Simulation summary

| Crystal | Symmetry | Functional | Mean atomic volume [A^3/atom] |
|---|---|---|---|
| Al2 Ni1 Ru2 | I4mm, no. 107 | AM05 | 13 |